Simulation summary

With mBEEF, we obtain for cubic BaSrNiSbO6 (#216) a formation energy of -2.12 eV per atom. With LDA, we obtain for tetragonal MgAu2SiSe4 (#121) a formation energy of -0.34 eV per atom. With SevenNet-l3i5 (machine-learned potential), we obtain for rhombohedral LiTmSe2 (#166) a formation energy of -1.69 eV per atom. Calculations on Hf3Zr3RuBi2 (P-62m) with TPSS (remark: doubtful: it includes the strain energy of another functional's geometry) yield a formation energy of -0.38 eV per atom. Calculations on Sc2MnIr2NiAl2 (P-4m2) with r2SCAN (remark: doubtful) yield a formation energy of -0.79 eV per atom. With SCAN, we obtain for rhombohedral BaAl2HfO6 (#155) (remark: doubtful: it includes the strain energy of another functional's geometry) a formation energy of -3.24 eV per atom. With r2SCAN+rVV10, we obtain for AuPSe2 (Pm) (remark: doubtful: it includes the strain energy of another functional's geometry) a formation energy of -0.03 eV per atom. With PET-OMat-S (machine-learned potential), we obtain for Hf4Co (Ibam) a formation energy of -0.11 eV per atom. Calculations on rhombohedral HgIn4Sb4Se (#160) with r2SCAN yield a formation energy of -0.25 eV per atom. With r2SCAN, we obtain for Au2HgSiSSe3 (Cm) a formation energy of -0.22 eV per atom. Calculations on monoclinic GeO2 (germanium(IV) oxide) (#12) with PBEsol yield a formation energy of -1.75 eV per atom. In the lab, GeO2 (phase not stated) shows a formation enthalpy of -128.6 kcal/mol (298 K). Calculations on tetragonal CuPb4S2Te3 (#107) with PBEsol yield a formation energy of -0.23 eV per atom. With LDA, we obtain for hexagonal TaN (tantalum(III) nitride) (#194) (remark: doubtful: it includes the strain energy of another functional's geometry) a formation energy of -1.51 eV per atom. In the lab, TaN (phase not stated) shows a formation enthalpy of -1.26 eV/atom (298 K). Calculations on Pd2Si (P63/mmc) with vdW-DF (remark: doubtful: it includes the strain energy of another functional's geometry) yield a formation energy of -0.30 eV per atom. In the lab, Pd2Si (P-62m) shows a formation enthalpy of -240 kJ/mol (298 K). With PET-OMat-S (machine-learned potential), we obtain for orthorhombic Cs2Au2HfSe4 (#21) a formation energy of -0.96 eV per atom. With LDA, we obtain for tetragonal Mg3BN3 (magnesium boronitride) (#123) a formation energy of -1.06 eV per atom. Calculations on triclinic C18H12BrN3O3 (#2) with rVV10 yield a formation energy of -0.16 eV per atom. Calculations on trigonal CsMoSO6 (#149) with PBEsol (remark: doubtful) yield a formation energy of -1.57 eV per atom. Calculations on rhombohedral PbSrSTe (#160) with r2SCAN yield a formation energy of -1.40 eV per atom. With SevenNet-0 (machine-learned potential), we obtain for monoclinic Hf2VTe6 (#12) (remark: doubtful: it includes the strain energy of another functional's geometry) a formation energy of -0.66 eV per atom. Calculations on ε1-Cu3Ge (Pmmn) with PBEsol yield a formation energy of -0.04 eV per atom. With PBEsol, we obtain for rhombohedral PTlF6 (#148) a formation energy of -2.51 eV per atom. Calculations on orthorhombic TaNi (#62) with BEEF-vdW yield a formation energy of -0.16 eV per atom. Calculations on Hf6CdBi2 (P-62m) with LDA (remark: doubtful: it includes the strain energy of another functional's geometry) yield a formation energy of -0.07 eV per atom. With vdW-DF-cx, we obtain for tetragonal FeRh2In3 (#123) (remark: not the ground state; doubtful: it includes the strain energy of another functional's geometry) a formation energy of -0.13 eV per atom. Calculations on Mn2RhAuSb2 (P-4m2) with MACE-MPA-0 (machine-learned potential) yield a formation energy of -0.19 eV per atom. Calculations on Cu2AuInTiSe4 (P-42m) with HSE06 yield a formation energy of -0.56 eV per atom. Calculations on TaMn2B4 (Immm) with WC (remark: doubtful: it includes the strain energy of another functional's geometry) yield a formation energy of -0.61 eV per atom. Calculations on Ag2Cd3Sn (C2/m) with optB88-vdW yield a formation energy of 0.02 eV per atom. With r2SCAN+D3(BJ), we obtain for monoclinic ZrSeTe (#8) a formation energy of -1.31 eV per atom. With MACE-MPA-0 (machine-learned potential), we obtain for cubic HfFeRhAl (#216) a formation energy of -0.68 eV per atom. Calculations on orthorhombic MnFe3B4 (#25) with PET-OMat-S (machine-learned potential) yield a formation energy of -0.41 eV per atom.